{"formula": "tartaric acid", "sg": "P-1, #2", "xc": "r²SCAN+rVV10", "energy spacing of the two uppermost valence bands [eV]": 0.02}
{"formula": "PdPt3In4", "sg": "R3, #146", "xc": "r2SCAN meta-GGA", "In 5p PDOS per atom integrated over occupied states": 2.1, "centre of gravity of the occupied In 5p states with respect to the Fermi energy [eV]": -4.04}
{"formula": "Sr5InSi2", "sg": "I4/mcm, #140", "xc": "r2SCAN meta-GGA", "mean Bader basin volume V_Bader of Sr [Å³]": 24.3, "mean Bader basin volume V_Bader of In [Å³]": 73.5, "mean Bader basin volume V_Bader of Si [Å³]": 42.0}
{"formula": "BaCaPdZn", "sg": "R3m, #160", "xc": "r²SCAN+rVV10", "shear elastic modulus [GPa]": 9.0, "modulus of elasticity [GPa]": 24.2, "Poisson ratio": 0.34, "crystallographic density Dx [g/cm3]": 4.48, "B [GPa]": 23.5, "Ranganathan–Ostoja-Starzewski anisotropy index": 1.6}